We ran r2SCAN+rVV10 on a 6-atom Co cluster on TiN(111) terminated by a complete O layer at the positions of the next N layer (most stable structure located, not reacted with the substrate) (remark: this method missed its lab check; rests on an intact structure that is metastable against reacting with the surface; an idealized termination) and found that its energy to split into adsorbed clusters of 3 and 3 atoms is 2.00 eV.
We ran rev-vdW-DF2 on Rh6 cluster adsorbed on monolayer MoS₂ (most stable structure located, not reacted with the substrate) (remark: the same calculation in r2SCAN+rVV10 missed its lab check; rests on an intact structure that is metastable against reacting with the surface) and found that its energy to split into adsorbed clusters of 3 and 3 atoms is 1.98 eV.